Simulation summary

## Pt3Ge(112) grown on Pb2O3(100)
r2SCAN+rVV10 results
shortest film–substrate distance: 1.76 Å
interfacial dipole energy: 0.636 eV

## a-SiO2/(Be,Al)Ox/a-HfO2 (Be:Al = 75:25 in the interlayer)
r²SCAN results
remark: a learned potential made the glass
thickness increment Δt: 1.37 Å
formation energy E_f per cation (crystalline oxide reference): 0.480 eV

## Al(100) grown on ferroelectric orthorhombic HfO2(100), fit 2
r2SCAN+rVV10 results
shortest film–substrate distance: 1.79 Å
interfacial dipole energy: 0.406 eV

## P4/nmm PrOI(001) on Fm-3m MgO(100)
r2SCAN+rVV10 with HSE06 band edges results
remark: 4f levels left out
barrier height for holes going from PrOI to MgO: -0.580 eV
barrier height for electrons going from MgO to PrOI: -2.95 eV